Computed values

When tetragonal ZrNi₅As (zirconium nickel arsenide) (space group P4/mmm, No. 123) is calculated with PET-OMat-S (machine-learned potential) (remark: without LO-TO splitting), the highest Γ-point phonon frequency is 278 cm⁻¹.

We ran DFT-r2SCAN on monoclinic LiO (lithium peroxide) (space group C2/m, No. 12) (uniaxial [010] strain of -2.4%) and found that its first-shell O bond distance (max.) is 1.514 Å and its mean lateral strain ε_lat is 0.701 %.

We ran DFT-HSE06 on tetragonal intermetallic Sc₂CoIn (space group P4/mmm, No. 123) (-1.5% (100) biaxial strain, out-of-plane dimension fixed) and found that its min. optical phonon freq. at Γ (imag. as negative) is 128.7 cm⁻¹.

When Sc2Ni2Ga (space group Immm) is calculated with PET-OMat-S (machine-learned potential), the bulk elastic modulus is 109 GPa.

We ran RPA@r2SCAN on trigonal AgLi₂LaP₂ (silver lithium lanthanum phosphide) (space group P3̄m1, No. 164) and found that its ΔH_f is -0.88 eV/atom.

We ran WC on tetragonal intermetallic TiCo₂Ni (space group P4/mmm, No. 123) and found that its total magnetic moment per atom is 0.42 μB per atom.

When K2Te (space group Fm-3m) (+1.5% uniaxial strain along [001]) is calculated with DFT (LDA), the ΔE vs. the undeformed cell is 0.394 meV atom⁻¹ and the uniaxial stress (tension positive) is 0.299 GPa.

We ran DFT-PBEsol on hexagonal C2 Hf4 In1 P1 (space group P6̄m2, No. 187) and found that its average DOS within approximately ±0.2 eV of the Fermi level is 0.389 states/eV per atom.

When Sr3SSe2 (space group P-3m1) (+1% uniaxial strain along [1-100], other dimensions held) is calculated with DFT-HSE06, the computed minimum direct band gap is 3.728 eV, the ΔE vs. the undeformed cell is 0.770 meV atom⁻¹ and the uniaxial stress (tension positive) is 0.824 GPa.

We ran r2SCAN+SOC on Sc4As3Se (space group Pm-3m) and found that its average volume per atom is 20.4 A^3/atom.

We ran DFT-PBEsol on tetragonal Be4 Cd1 S1 Se4 (space group I4̄m2, No. 119) and found that its bulk elastic modulus is 76 GPa.

When HfTa2W3 (space group Cmm2) is calculated with DFT-PBEsol, the polycrystalline P-wave velocity is 4.346 km s⁻¹, the transverse elastic wave velocity in the polycrystal is 2.143 km s⁻¹ and the Θ_D (elastic) is 278.5 K.

We ran TPSS on tetragonal intermetallic Zr₂MoAu (space group P4/mmm, No. 123) and found that its average DOS within approximately ±0.2 eV of the Fermi level is 0.797 states/eV per atom and its mean Fermi velocity ⟨v_F⟩ is 3.928 10⁵ m/s.

When monoclinic CdN₆ (cadmium nitride) (space group C2, No. 5) (uniaxial [100] strain of -2.4%) is calculated with DFT (LDA), the computed minimum direct band gap is 1.760 eV.

When hexagonal InRuAs (indium ruthenium arsenide) (space group P6̄2m, No. 189) is calculated with SCAN (remark: doubtful: it includes the strain energy of another functional's geometry), the ΔH_f is 0.16 eV/atom.

We ran DFT-r2SCAN on monoclinic ordered InGa₂As₀.₅P₁.₅Bi (space group C2, No. 5) and found that its average volume per atom is 26.0 A^3/atom.